HSE06 predicts that β-NaS [P6_3/mmc] has a Γ-point frequency of the computational cell's topmost phonon branch of 472.3 1/cm. r2SCAN predicts that tetragonal Rb2TiBr2Cl4 [I4/mmm] has a Γ-point frequency of the computational cell's topmost phonon branch of 332.8 1/cm and an enthalpy of mixing ΔH_mix from the Fm-3m end members Rb2TiBr6 and Rb2TiCl6 of 2.714 meV/atom. HSE06 gives A-type La2O3 a Γ-point frequency of the computational cell's topmost phonon branch of 548.5 1/cm. LDA predicts that triclinic ScBrCl2 [P1] has a Γ-point frequency of the computational cell's topmost phonon branch of 357.7 1/cm. HSE06 predicts that monoclinic Cs2Li2Cd2Te3Se [C2] has a Γ-point frequency of the computational cell's topmost phonon branch of 301.5 1/cm and an enthalpy of mixing ΔH_mix from the I-4m2 end members CsLiCdTe2 and CsLiCdSe2 of 6.156 meV/atom. PBEsol gives orthorhombic Mg2NiO3 [Immm] (uniaxial ε_[100] = -1.5%, ε_⊥ = 0) a Γ-point frequency of the computational cell's topmost phonon branch of 551.8 1/cm, a max. atomic spin moment m_s of 1.447 μ_B, a strain energy of 2.203 meV/atom and a uniaxial tensile stress (negative in compression) of -5.235 GPa. PBEsol predicts that tetragonal BaPbO3 [I4/mcm] (lattice fixed to that of BaZrO3) has a Γ-point frequency of the computational cell's topmost phonon branch of 698.2 1/cm. PBEsol predicts that monoclinic Cs2KH6N3 [Cm] has a Γ-point frequency of the computational cell's topmost phonon branch of 3371 1/cm. r2SCAN predicts that zinc-blende ZnTe has a Γ-point frequency of the computational cell's topmost phonon branch of 180.1 1/cm. PBEsol gives wurtzite BN a Γ-point frequency of the computational cell's topmost phonon branch of 1118 1/cm. PBEsol gives tetragonal BaAg2O2 [I4_1/amd] a Γ-point frequency of the computational cell's topmost phonon branch of 526.4 1/cm. r2SCAN gives VFe3O6 [R3] (remark: not the ground state; doubtful: the result may have an error that comes from the set-up or the analysis) a Γ-point frequency of the computational cell's topmost phonon branch of 759.8 1/cm. r2SCAN+D3(BJ)-ATM gives tetragonal Cs2KRbTe2 [P-4m2] a Γ-point frequency of the computational cell's topmost phonon branch of 93.85 1/cm and an enthalpy of mixing ΔH_mix from the F-43m end members CsRbTe and CsKTe of 0.371 meV/atom. PBEsol predicts that trigonal GaB7N8 [P3m1] has a Γ-point frequency of the computational cell's topmost phonon branch of 1097 1/cm and an enthalpy of mixing ΔH_mix from the P63mc end members GaN and BN of 176.6 meV/atom. Hartree-Fock gives orthorhombic CaSO2 [Aea2] a Γ-point frequency of the computational cell's topmost phonon branch of 973.0 1/cm. r2SCAN predicts that monoclinic Ga2AsN [Cm] has a Γ-point frequency of the computational cell's topmost phonon branch of 598.9 1/cm and an enthalpy of mixing ΔH_mix from the P63mc end members GaN and GaAs of 202.3 meV/atom. HSE06 predicts that monoclinic MgZn3Hg2O6 [Pm] has a Γ-point frequency of the computational cell's topmost phonon branch of 700.6 1/cm and an enthalpy of mixing ΔH_mix from the R-3m end members Zn2HgO3 and Mg2HgO3 of -1.052 meV/atom. MACE-MPA-0 (machine-learned potential) gives tetragonal Ca2LaInO [P4/mmm] a Γ-point frequency of the computational cell's topmost phonon branch of 261.1 1/cm. HSE06 predicts that cubic BaRa3F8 [Pm-3m] has a Γ-point frequency of the computational cell's topmost phonon branch of 306.8 1/cm and an enthalpy of mixing ΔH_mix from the Fm-3m end members RaF2 and BaF2 of 2.281 meV/atom. vdW-DF gives fluorite-type BaBr2 a Γ-point frequency of the computational cell's topmost phonon branch of 122.1 1/cm. PBEsol predicts that monoclinic Mg2PbSe3 [C2/m] has a Γ-point frequency of the computational cell's topmost phonon branch of 294.2 1/cm. PBEsol predicts that HgSe [Cmc21] has a Γ-point frequency of the computational cell's topmost phonon branch of 175.3 1/cm. MACE-MPA-0 (machine-learned potential) predicts that orthorhombic CaFeOS [Cmc2_1] (lattice fixed to that of CaCoOS) (remark: doubtful) has a Γ-point frequency of the computational cell's topmost phonon branch of 471.7 1/cm. HSE06 predicts that orthorhombic K2CuAs [Cmcm] has a Γ-point frequency of the computational cell's topmost phonon branch of 269.3 1/cm.